Simulation summary

crystal; symmetry; case; method; result
L12 PdCu3; -; +2% biaxial strain in the (111) plane; r²SCAN; "DOS near E_F (about ±0.2 eV) 0.333 states/eV per atom; average electron speed at the Fermi level 7.136 10⁵ m/s; E_strain 8.818 meV/atom; average in-plane stress (tensile positive) 5.216 GPa"
LaZn2; #74; -; GGA-PBEsol; DOS near E_F (about ±0.2 eV) 0.805 states/eV per atom
NbMo; #65; -; r²SCAN; "DOS near E_F (about ±0.2 eV) 0.601 states/eV per atom; average electron speed at the Fermi level 7.729 10⁵ m/s"
Ti2S2Te; #109; on the lattice of Ga2S2Te; GGA-PBE; "DOS near E_F (about ±0.2 eV) 1.024 states/eV per atom; degree of spin polarisation around E_F 60.02 %; max. atomic spin moment m_s 0.800 μ_B"
SiGe7; Cm; -2% biaxial strain in the (010) plane; GGA-PBE; "DOS near E_F (about ±0.2 eV) 0.027 states/eV per atom; E_strain 9.194 meV/atom; average in-plane stress (tensile positive) -3.217 GPa"
WMo3; #10; +3% uniaxial strain along [100]; rVV10; "DOS near E_F (about ±0.2 eV) 0.590 states/eV per atom; average electron speed at the Fermi level 6.702 10⁵ m/s; E_strain 11.90 meV/atom; uniaxial stress (tension positive) 7.934 GPa"
Si3CSn2; #156; at 2 GPa; GGA-PBE; DOS near E_F (about ±0.2 eV) 0.268 states/eV per atom
Co3NiGeSi3; #146; +1.5% shear strain between [11-20] and [1-100]; GGA-PBEsol; "DOS near E_F (about ±0.2 eV) 0.392 states/eV per atom; E_strain 0.852 meV/atom; shear component of the stress tensor 1.642 GPa"
MoWN2; #187; -; revTPSS; DOS near E_F (about ±0.2 eV) 0.525 states/eV per atom
NiAgIn4; #97; +1% biaxial strain in the (001) plane; GGA-PBE; "DOS near E_F (about ±0.2 eV) 0.499 states/eV per atom; E_strain 1.371 meV/atom; average in-plane stress (tensile positive) 1.044 GPa"
In2Ga2SeTe3; #25; at 1.5 GPa; GGA-PBEsol; DOS near E_F (about ±0.2 eV) 0.391 states/eV per atom
ZrTa2; #139; -3% uniaxial strain along [001]; GGA-PBE; "DOS near E_F (about ±0.2 eV) 1.350 states/eV per atom; average electron speed at the Fermi level 3.544 10⁵ m/s; E_strain 7.741 meV/atom; uniaxial stress (tension positive) -4.123 GPa"